First-principles data

tetragonal Nb<sub>4</sub>N<sub>3</sub>, +3% biaxial strain in the (100) plane, other dimensions held
functional: GGA-PBEsol
mean distance to the nearest neighbour: 2.185 Å
shortest distance from Nb to its first shell of neighbours: 2.181 Å
longest distance from Nb to its first shell of neighbours: 2.247 Å